Calculated properties

At the RPBE level, the (114) surface of La3Au4Ge4 [Immm] shows an adsorption energy of OH calculated with the RPBE functional of -1.03 eV, an adsorption energy of CO calculated with the RPBE functional of -0.50 eV and an E_ads(OH) − E_ads(CO) (RPBE) of -0.52 eV.